Simulation summary

At the PBE0-D3(BJ) on r2SCAN+rVV10 geometries level, the reaction Si-H + H2 → Si-H + H2 of one molecule with one Si-H bond in amorphous H₁₂Si₁₀₈ (a-Si:H, 10 at.% H) (at one 1.49 Å bond picked for a low transition state, with the attacked Si bonded to 2 H and 2 Si, and the leaving H to 1 Si) (remark: not checked against measurements; a learned potential made the glass; some cells of the glass have a lower form) shows an initial-state energy (molecule next to the bond) referenced to the free gas and the bare glass of -0.16 eV. According to HSE06 on r2SCAN geometries, an O atom (bonded to 4 In; 3.21 Å from the defect) at an O vacancy (charge 0; the missing O was bonded to 3 In; nearest metals In at 1.7 Å, In at 1.8 Å, In at 2.8 Å, In at 3.3 Å and In at 3.7 Å) in amorphous indium-zinc oxide (2:1 In:Zn) (remark: such values missed their lab check; a learned potential made the glass; the sign means little, as η is near 1) has an oxygen-17 quadrupolar coupling C_Q of -2.10 MHz. According to r2SCAN-D4//ωB97X-D3(BJ), the gas-phase electron-impact dissociative ionization AsH₂(SiH₃) + e⁻ → SiH₃⁺ + AsH₂ + 2e⁻ (remark: not checked against measurements) has a thermochemical threshold at 0 K of 10.96 eV. At the DFT-LDA level, the 8-formula-unit cell of α-PbO₂-phase TiO₂ containing 4 Ga and 4 Sb in place of Ti atoms (most stable of the configurations tested, unstressed) (remark: the same calculation in r2SCAN+rVV10 missed its lab check; these methods wrongly put other TiO2 phases below rutile; the α-PbO2-type cell's phonons weren't tested) shows a relative energy (rutile = 0) of 30.9 meV per formula unit. At the LAK with a full core hole on r2SCAN geometries level, the O atom (of those within 4 Å) whose 1s level changes most at an O vacancy (charge +2) in amorphous In-Ga-Zn-O (In:Ga:Zn = 10:1:1) (remark: such values missed their lab check; a learned potential made the glass; some sites aren't minima in HSE06; some sites include a lasting rearrangement of the glass) shows a shift in the O K-edge absorption threshold from that of the same atom with no defect, average of 16 sites of -0.19 eV, an O K-edge absorption onset shift relative to the same atom without the defect, minimum over 16 sites of -0.95 eV, a shift of the O K-edge absorption threshold with respect to the same atom in the absence of the defect, maximum across 16 sites of 0.26 eV, a standard deviation (1σ) of the O K-edge absorption onset shift over 16 sites of 0.40 eV, a mean shift of the O K-edge absorption onset for the 3 sites coordinated by 3 In and 1 Zn, relative to the same atom in the defect-free structure of -0.05 eV and a shift of the onset of the O K-edge absorption (relative to the same atom without the defect, mean over the 6 sites where it's bonded to 4 In) of -0.14 eV. At the HSE06 on r2SCAN geometries level, an O atom (bonded to 2 In and 2 Zn; to 2 In and 1 Zn without the defect; 3.09 Å from the defect) at an O vacancy (charge 0; the missing O was bonded to 2 In, 1 Ga and 1 Zn; nearest metals Ga at 1.6 Å, In at 1.8 Å, Zn at 2.3 Å, In at 2.7 Å and In at 3.5 Å) in amorphous In-Ga-Zn-O (In:Ga:Zn = 5:1:6) (remark: such values missed their lab check; a learned potential made the glass) shows an oxygen-17 quadrupolar coupling C_Q of -4.35 MHz. At the rev-vdW-DF2 level, Pt_Ti defect at a depth of 1.0 Å in Si-terminated C49-TiSi₂(021) (axes a < c < b) (remark: the real surface would probably be partly covered by its own adatoms) shows a h_Pt above the clean-surface top atomic plane of -1.35 Å, an off-center displacement of Pt of 0.47 Å, a nearest-neighbor Pt–Si distance of 2.41 Å, a q_Bader(Pt) of -1.35 e and a maximum host-atom displacement Δr_max of 0.47 Å. According to HSE06 hybrid DFT, Mn_{Si} in 4H-silicon carbide (4H polytype, charge +1, spin 1, on the hexagonal site of Si, about C3v symmetry, nucleus: C with 4 Si at 1.88 to 1.89 Å, 4.74 Å from the atom with the most spin, mean of 6 alike) (remark: may be spin-contaminated) has a carbon-13 contact hyperfine coupling of -0.54 MHz, a b(¹³C) (where A∥ = a + 2b) of -0.64 MHz, a Voronoi spin population of the atom of -0.015 electrons and a p contribution to the site's PAW-sphere spin magnetisation of -0.009 electrons. At the HSE06 on r2SCAN geometries level, an O atom (neighbours Ga at 1.85 Å (which has 3 O), Zn at 1.93 Å (4 O), In at 2.09 Å (6 O); 3.51 Å from the defect) at an O vacancy (charge +1; the missing O was bonded to 1 In, 1 Ga and 1 Zn; nearest metals Zn at 1.9 Å, Ga at 2.0 Å, In at 2.6 Å, Ga at 2.6 Å and In at 2.9 Å) in amorphous InGaZnO4 (remark: a learned potential made the glass; it may ionize in a larger cell; this form is never the stable one in HSE06) shows an integrated s spin density within the atom's PAW sphere of 0.003 electrons and a p spin population ρp inside the atom's PAW sphere of 0.055 electrons. According to LAK, AsSb₃Zr₅ [P6₃/mcm] (after r2SCAN structural relaxation) has an areal ballistic conductance for transport normal to the (0001) plane of 0.491 ×10¹⁵ S/m², an areal ballistic conductance for transport normal to the (10-10) plane of 0.369 ×10¹⁵ S/m², an areal ballistic conductance for transport normal to the (11-20) plane of 0.372 ×10¹⁵ S/m² and an areal ballistic conductance for transport normal to the (10-11) plane of 0.455 ×10¹⁵ S/m². According to HSE06 on r2SCAN geometries, an In atom (neighbours O at 2.09, 2.17, 2.18, 2.19, 2.23 and 2.25 Å; nearest metal Zn at 3.02 Å; 5.12 Å from the defect) at an O vacancy (charge +1; the missing O was bonded to 2 Ga and 1 Zn; nearest metals Ga at 1.6 Å, Zn at 2.2 Å, Ga at 2.7 Å, Zn at 2.9 Å and Ga at 3.4 Å) in amorphous In-Ga-Zn-O (In:Ga:Zn = 2:1:2) (remark: a learned potential made the glass; this form is never the stable one in HSE06) has an integrated s spin density within the atom's PAW sphere of 0.001 electrons, a p spin population ρp inside the atom's PAW sphere of 0.001 electrons and a d spin density integrated over the atom's PAW sphere of 0.000 electrons. At the rev-vdW-DF2 on r2SCAN+rVV10 geometries level, the reaction Si-C + HCl → Si-Cl + H-C of one molecule with one Si-C bond in hybrid organosilica glass (SiCOH) with CH₂ substituted for one in four bridging oxygens (simulation cell Si₃₂C₁₆O₄₈H₃₂) (scissile bond of 1.9 Å chosen to give a low-energy product, attacked Si center bearing 1 O and 3 C, departing C bearing 2 H and 2 Si, angled 108°, 109° and 117° from that bond) (remark: the same calculation in r2SCAN+rVV10 missed its lab check on reaction energies; the glass is a bond-switching model) shows an energy of the product minus that of the free molecule plus the empty glass of -1.01 eV. At the r2SCAN ΔSCF on r2SCAN+rVV10 geometries level, a surface O atom (bonded to 3 Hf, and to Mo of the adsorbate; 0.3 Å below the adsorbate-free surface's top heavy atom) beside intact adsorbed MoF6 on HfO₂(-111) (monoclinic, clean surface) (surface concentration Γ = 0.76 nm⁻²) (remark: its lab check passed, but had no case like this; at best metastable, as a reacted form is lower; less sure, as electrons probably drifted into a level that the hole pulls down) shows an O 1s binding energy (referenced to the vacuum level of the adsorbate-free surface, calibrated to one measured line) of 537.25 eV, an O 1s chemical shift referenced to the substrate's own O 1s line of 1.77 eV and an O 1s XPS shift due to final-state effects, measured from the substrate's own peak of -0.07 eV. At the LAK on r2SCAN geometries level, an O atom (bonded to 1 In and 3 Zn; 2.95 Å from the defect) at an O vacancy (charge +2; the missing O was bonded to 1 In, 1 Ga and 1 Zn; nearest metals Zn at 2.2 Å, In at 2.2 Å, Ga at 2.3 Å, Zn at 3.3 Å and In at 3.4 Å) in amorphous In-Ga-Zn oxide (In:Ga:Zn = 4:2:3) (remark: such values missed their lab check; a learned potential made the glass; the sign means little, as η is near 1) shows an oxygen-17 quadrupolar coupling C_Q of 1.76 MHz. According to HSE06 hybrid DFT, a vacancy of C in C [Fd-3m] (charge +1, spin 1/2, about C2v symmetry, nucleus: C with 3 C at 1.48 to 1.50 Å, with the most spin, mean of 2 alike) has a smallest-magnitude principal value of the ¹³C hyperfine tensor of 116 MHz, a middle principal component of the carbon-13 HFC tensor (ordered by magnitude) of 117 MHz, a ¹³C hyperfine principal value Azz (largest in magnitude) of 277 MHz and a core polarisation term of the ¹³C isotropic HFCC of -61.3 MHz. At the HSE06 hybrid DFT level, Va_{In}–Hᵢ in bixbyite indium(III) oxide [Ia-3] (charge -1, spin 1/2, on the In site with 6 O at a mean 2.19 Å, about C1 symmetry, nucleus: O with 1 H at 2.05 Å and 3 In at 2.14 to 2.15 Å, 2.98 Å from the atom with the most spin) (remark: this charge is never the stable one) shows a ¹⁷O isotropic hyperfine coupling constant of -4.49 MHz, an anisotropic ¹⁷O hyperfine coupling constant b (A∥ = a + 2b) of -4.55 MHz, a ¹⁷O quadrupole coupling constant of 2.72 MHz, an asymmetry parameter η of 0.16, a Voronoi spin population of the atom of 0.024 electrons and a PAW-sphere s spin population of the atom of 0.001 electrons. According to rev-vdW-DF2, the reaction Ru(tmm)(CO)3(g) + 4 HCOOH(g) → Ru(s) + 11 CO(g) + 7 H2(g) (tmm: trimethylenemethane) (remark: this method missed its lab check, putting depositions too far uphill) has a reaction energy (electronic) of 12.13 eV, a reaction free energy ΔG(T = 200 °C, pi = 1 bar for each gas) of 1.56 eV, a reaction free energy ΔG(T = 300 °C, pi = 1 bar for each gas) of -0.23 eV and a reaction free energy ΔG(T = 400 °C, pi = 1 bar for each gas) of -2.04 eV. According to HSE06-D3(BJ)//r2SCAN+rVV10, the reaction Sr(acac)* + F* → Sr vacancy + SrF(acac)(g) at a top Sr atom (originally bonded to 7 F) on (111) SrF₂ surface (1.29 nm² slab cell) (remark: not checked against measurements) has an energy cost of releasing the etch product from the surface into the gas phase of 5.78 eV. At the rev-vdW-DF2 level, the reaction Ir(CH₂CHCH₂)* + O* → Ir(CH₂CHCH)* + OH* on the Ir(111) surface shows a d(C–H) at the transition state for the bond being cleaved of 1.37 Å, a TS H···O distance (bond formation) of 1.28 Å, a rigid-slab imaginary frequency at the first-order saddle point, given as a positive number of 1527 cm-1, a q_ads(TS), net Bader charge of -0.60 e and a ZPE correction to Ea,fwd of -0.16 eV. According to HSE06 ΔSCF on r2SCAN+rVV10 geometries, a C atom (bonded to 2 H and 2 C; C-C 1.52 Å) of gaseous butanal (gas phase, single molecule) has a C 1s CEBE (vs. vacuum, calibrated to one measured line) of 290.89 eV and a C 1s chemical shift referenced to the carbon atom bonded to 4 H in the free CH₄ molecule of 0.05 eV. At the r2SCAN+rVV10 level, an isolated Cu adatom on Cu(111) with 0.25 ML of Ag substituted into the surface layer (remark: not checked against measurements; the added element's arrangement is assumed) shows a ΔE_hop, easy direction of 0.480 eV and an exchange diffusion barrier with a surface atom of 1.045 eV. According to harmonic transition-state theory on optB88-vdW//rev-vdW-DF2, the dissociation of adsorbed Al(N(CH₃)₂)F into adsorbed Al(N(CH₃)₂) and adsorbed F on the Al-terminated Al₃Ta(110) surface (remark: the same calculation in rev-vdW-DF2 missed its lab check on barriers) has a log₁₀ of the forward rate constant kf (s⁻¹) at 200 °C of 3.2, a log₁₀ of the forward rate constant kf (s⁻¹) at 300 °C of 4.8, a log₁₀ of the forward rate constant kf (s⁻¹) at 400 °C of 5.9 and a log10 kb (s⁻¹ per site, unit coverages) at 300 °C of 12.1. According to r2SCAN on r2SCAN+rVV10 geometries, the reaction P-O + H2O → P-OH + H-O of one molecule with one P-O bond in phosphosilicate glass (PSG) with P:Si = 1:8 (Si₃₂P₄O₇₄ model) (local environment of one typical 1.57 Å bond: 4 O around the attacked P, 1 P and 1 Si around the departing O, with a 132° bond angle at the latter) (remark: the same calculation in r2SCAN+rVV10 missed its lab check on reaction energies; the glass is a bond-switching model) has an energy of the product minus that of the free molecule plus the empty glass of 0.16 eV. At the HSE06 ΔSCF on r2SCAN geometries level, an In atom (with a share of the trapped electrons; neighbours O at 2.08, 2.15, 2.24, 2.41 and 2.48 Å; nearest metal Ga at 2.58 Å; 1.77 Å from the defect) at an O vacancy holding one H (charge -1; as H on metal; the missing O was bonded to 1 In and 3 Zn; nearest metals Ga at 1.5 Å, In at 1.8 Å, Zn at 2.5 Å, Zn at 2.6 Å and Zn at 3.3 Å) in amorphous In-Ga-Zn-O (In:Ga:Zn = 1:1:4) (remark: not checked against measurements; a learned potential made the glass; metals trap two of the electrons, and in HSE06 such forms are almost never as stable as charge +1; without the cell's charged background, about 0.2 eV higher per unit of positive charge) shows an In 3d BE shift vs. mean In BE of the defect-free film of -0.63 eV. According to r2SCAN+rVV10, the removal of one surface atom as MgF2(g) on initially bare MgO(100), after replacing 5.7 O per nm² by 2 F each (1.41 nm² slab cell) (remark: not checked against measurements; a rebuilt layer, which a real surface needn't reach; an upper bound) has a ΔE_removal at the most favorable site found, with any ligands drawn from the surface of 6.08 eV. According to HSE06 on r2SCAN+rVV10 geometries, cerium-doped tetragonal-phase ZrO₂ (P42/nmc), doping level 6.25% of cation sites (εxx = εyy = 0% referred to the polar phase's (111) plane, this phase's own lowest-energy orientation, one SQS realization, Zr₃₀Ce₂O₆₄) (remark: the same calculation in r2SCAN+rVV10 missed its lab check) has an energy relative to the polar o-phase (Pca2_1) film of 23.5 meV per formula unit. According to DFT (PBEsol), Ca-substituted polar orthorhombic Hf₀.₂₅Zr₀.₇₅O₂ with Ca on 3.12% of cation sites and 1.56% of the O sites vacant to compensate it (zero pressure, one Zr₂₄Hf₇CaO₆₃ SQS) (remark: not checked against measurements) has a mean optical dielectric constant of 5.35. According to r2SCAN-D4//ωB97X-D3(BJ), the gas-phase dissociative electron attachment e⁻ + MoCl(NCMe)2 → MoCl(NCMe)⁻ + MeCN (NCMe: acetonitrile) (remark: not checked against measurements) has a thermochemical threshold at 0 K of -0.57 eV. According to r2SCAN with HSE06 band edges, Na_{Al} in yttrium aluminum garnet (YAG) (Wyckoff 16a site with 6 O neighbours, mean distance 1.92 Å, under the most favourable growth conditions, Δμ_Na = -2.21 eV and Δμ_Al = -6.85 eV relative to the elemental phases) (remark: a lower state may be missing; not checked against measurements) has a formation energy (charge -2, Fermi level at VBM) of 7.62 eV and a formation energy (EF = Eg/2) of 1.37 eV. At the r2SCAN+rVV10 level, Mn-substituted polar orthorhombic HfO₂ with Mn on 3.12% of cation sites and 1.56% of the O sites vacant to compensate it (stress-free, one Hf₃₁MnO₆₃ SQS, monodomain, 1 = long axis, 3 = polarization direction with fluorite as the nonpolar reference) (remark: not checked against measurements) shows a piezoelectric coefficient e33 of -1.26 C/m², a piezoelectric coefficient e31 of -1.43 C/m², a piezoelectric coefficient e32 of -1.41 C/m², a piezoelectric coefficient e15 of -0.21 C/m² and a piezoelectric coefficient e24 of 0.60 C/m². At the ωB97M-V//ωB97X-D3(BJ) level, gaseous CF3OCHF2 (name: difluoromethyl trifluoromethyl ether) (remark: the ion is at best metastable) shows a change in cation energy upon geometry optimization from the neutral structure of -0.96 eV. According to ωB97X-D3(BJ), gas-phase abstraction from IrCl(CO)₃ by atomic hydrogen to form Ir(CO)₃ and HCl has a reacting Ir-Cl bond length in reactant 1 of 2.33 Å, a Mayer bond order of the reacting Ir-Cl bond in the first reactant of 0.75 and a Hirshfeld stockholder charge of the first reactant's iridium atom of 0.00 e.